Task: estimate the PBEsol+D3 result for a (112̄0) slab of CsO₃Br in R3m (slab thickness = 9.7 Å).
Answer: electron affinity (EA) 1.62 eV